When InGaAl4Sb2As4 (Cm) is calculated with DFT-HSE06, the mean distance from Sb to its 4 nearest neighbours is 2.640 Å and the mean distance from As to its 4 nearest neighbours is 2.521 Å.